ordered Hf0.5Zr0.5O2 [Pc], V_O-Ta_Hf pair, polar orthorhombic phase, Hf and Zr in alternate (001) planes, charge 0, spin 1/2, on the O site with 2 Hf and 2 Zr at a mean 2.19 Å, about C1 symmetry, nucleus: Zr with 6 O at 2.07 to 2.36 Å, 3.27 Å from the atom with the most spin / HSE06 (remark: hardly checked against measurements for such a metal; the isotropic part is numerically unsure by about 3 MHz; the isotropic part lacks core polarization) / isotropic ⁹¹Zr hyperfine coupling a: 11.3 MHz
monoclinic ZrO2 [P21/c], Os on Zr's site, charge +2, spin 1, about C1 symmetry, nucleus: Zr with 7 O at 2.04 to 2.27 Å, 3.46 Å from the atom with the most spin / DD-PBE0 on HSE06 geometries (remark: hardly checked against measurements for such a metal; the isotropic part is numerically unsure by about 3 MHz; the isotropic part lacks core polarization) / isotropic ⁹¹Zr hyperfine coupling a: -6.47 MHz